According to rVV10, NbW₄S₅Se₅ (Cm) has a formation enthalpy of -0.74 eV atom⁻¹.
According to r²SCAN, Hf₂Ru (P4/mmm) has a formation enthalpy of -0.53 eV atom⁻¹.
At the GGA-PBEsol level, CaBiTe₂Br (C2/m) shows a formation enthalpy of -1.00 eV atom⁻¹.
At the GGA-PBEsol level, Ti₃Co₂Si₃ (Cmcm) shows a formation enthalpy of -0.84 eV atom⁻¹.
According to r2SCAN+D3(BJ), BiInTeS₂ (Pm) has a formation enthalpy of -0.48 eV atom⁻¹.
At the GGA-PBEsol level, Hf₄GaSi (I422) shows a formation enthalpy of -0.62 eV atom⁻¹.
According to PET-OMAD-S (machine-learned potential), Ba₂PtAuAl₄ (Amm2) has a formation enthalpy of -0.63 eV atom⁻¹.
At the WC level, BaHfV₂O₈ (P3̄m1) (remark: doubtful: it includes the strain energy of another functional's geometry) shows a formation enthalpy of -2.91 eV atom⁻¹.
At the LDA level, ScSH (P6̄m2) (remark: doubtful: it includes the strain energy of another functional's geometry) shows a formation enthalpy of -1.63 eV atom⁻¹.
At the optB86b-vdW level, Ir3Si2 (P-3m1) (remark: doubtful: it includes the strain energy of another functional's geometry) shows a formation enthalpy of -0.57 eV atom⁻¹.
At the GGA-PBEsol level, LaY₃Bi₂AsTe (C2/m) shows a formation enthalpy of -1.23 eV atom⁻¹.
At the PET-MAD-S 1.6 (machine-learned potential) level, Pd₆CuAs (I4/mmm) shows a formation enthalpy of -0.18 eV atom⁻¹.